Computed values

SevenNet-0 (machine-learned potential) predicts that a neutral vacant Se site (next to 3 Sb) in a sheet of GeSb<sub>2</sub>Se<sub>2</sub>Te<sub>2</sub> (28-atom cell, from the pure elements) (remark: doubtful: it includes the strain energy of another functional's geometry) has a defect formation energy of 1.33 eV.
DFT-PBE gives a neutral Ge vacancy (site 5 of 5) in Sn2Si3Ge5 (Cm) (30-atom cell, from the pure elements) a defect formation energy of 1.22 eV.
PBE+D3(BJ) gives a neutral S vacancy (site 2 of 5) in Hf4TiS10 (P-1) (30-atom cell, from the pure elements) a defect formation energy of 3.69 eV.
DFT (r2SCAN) predicts that a neutral vacant Si site (site 1 of 8) in Si<sub>4</sub>C (Cm, no. 8) (30-atom cell, Si-rich) (remark: doubtful: it includes the strain energy of another functional's geometry) has a defect formation energy of 0.76 eV.